Calculated properties

surface reaction HCO_ads → CH_ads + O_ads on single-crystal Ru(10-15); optB88-vdW//rev-vdW-DF2 (remark: not checked against measurements); reaction energy for separately adsorbed reactants and products: -1.03 eV
the reaction CH3C* → CH2C* + H* on Mo(321); RPBE//rev-vdW-DF2 (remark: not checked against measurements); reaction energy for separately adsorbed reactants and products: -0.46 eV